DFT results

Tm2SiO5 (thulium oxyorthosilicate) (P2_1/c, monoclinic) (at 300 K) was studied in DFT (r2SCAN), where its median speed (heat carriers along the worst direction) equals 1.3 km/s and its median lifetime (heat carriers along the worst direction) equals 9.9 ps. KGd2CuS4 (Cmcm, orthorhombic) (at 300 K) was studied in DFT (r2SCAN), where its median speed (heat carriers along the best direction) equals 1.6 km/s and its median lifetime (heat carriers along the best direction) equals 14 ps. Sr2CoScPO3 (P4/nmm, tetragonal) (at 300 K) was studied in DFT (r2SCAN), where its median speed (heat carriers along the best direction) equals 2.4 km/s and its median lifetime (heat carriers along the best direction) equals 1.3 ps. B19 VPt (Pmma, orthorhombic) (at 300 K) was studied in DFT (r2SCAN), where its median speed (heat carriers along the worst direction) equals 1.9 km/s and its median lifetime (heat carriers along the worst direction) equals 27 ps. BaSr2CaSb2O (I4mm, tetragonal) (at 300 K) was studied in r2SCAN+rVV10, where its median speed (heat carriers along the worst direction) equals 1.7 km/s and its median lifetime (heat carriers along the worst direction) equals 26 ps. SrFeRuO6 (P312) (at 600 K) was studied in r2SCAN+U, where its median speed (heat carriers along the worst direction) equals 1.7 km/s and its median lifetime (heat carriers along the worst direction) equals 4.9 ps. V2C (divanadium carbide) (P-3m1, trigonal) (at 600 K) was studied in DFT (r2SCAN), where its median speed (heat carriers along the worst direction) equals 3.3 km/s and its median lifetime (heat carriers along the worst direction) equals 14 ps. Pt2GeO6 (C2/m) (at 300 K) was studied in r2SCAN+rVV10, where its median speed (heat carriers along the best direction) equals 3.2 km/s and its median lifetime (heat carriers along the best direction) equals 28 ps. BeB2C2 (Pmmn, orthorhombic) (at 600 K) was studied in DFT (r2SCAN), where its median speed (heat carriers along the best direction) equals 8.0 km/s and its median lifetime (heat carriers along the best direction) equals 4.3 ps. Ag2HfF6 (P-62m, hexagonal) (at 300 K) was studied in DFT (r2SCAN), where its median speed (heat carriers along the worst direction) equals 1.3 km/s and its median lifetime (heat carriers along the worst direction) equals 4.4 ps. AgTiTeO6 (C2/c) (at 600 K) was studied in DFT (r2SCAN), where its median speed (heat carriers along the best direction) equals 2.0 km/s and its median lifetime (heat carriers along the best direction) equals 5.4 ps. BaYCuSe3 (Cmcm, orthorhombic) (at 300 K) was studied in r2SCAN+rVV10, where its median speed (heat carriers along the best direction) equals 1.7 km/s and its median lifetime (heat carriers along the best direction) equals 9.8 ps. AlSiAsS (P3m1) (at 300 K) was studied in r2SCAN+rVV10, where its median speed (heat carriers along the worst direction) equals 1.4 km/s and its median lifetime (heat carriers along the worst direction) equals 88 ps. Within r2SCAN+rVV10, Tl2CdSnS4 (I-42m, tetragonal) (at 300 K) is found to have a median speed (heat carriers along the worst direction) of 0.82 km/s and a median lifetime (heat carriers along the worst direction) of 1.9 ps. Within DFT (r2SCAN), HoBi2O4Br (P4/mmm, tetragonal) (at 600 K) is found to have a median speed (heat carriers along the worst direction) of 1.4 km/s and a median lifetime (heat carriers along the worst direction) of 20 ps. Na2MnCr2Se6 (C2/m, monoclinic) (at 600 K) was studied in DFT (r2SCAN), where its median speed (heat carriers along the best direction) equals 2.0 km/s and its median lifetime (heat carriers along the best direction) equals 3.1 ps.